Simulation summary

- MoSeTe (P63mc), +1.6% (0001) biaxial strain, out-of-plane dimension fixed: PBE+D3(BJ) mean distance to the nearest neighbour 2.605 Å, shortest distance from Mo to its first shell of neighbours 2.550 Å, longest distance from Mo to its first shell of neighbours 2.715 Å
- antiperovskite Ca3BiN (Pm-3m): GGA-PBEsol density 4.998 g/cm³, mean distance to the nearest neighbour 2.625 Å, lattice constant a 4.849 Å, mean distance from the Bi site to its 12 nearest neighbours 3.429 Å; vs measured: a = 4.888 Å (cubic Pm3m anti-perovskite, 305 K)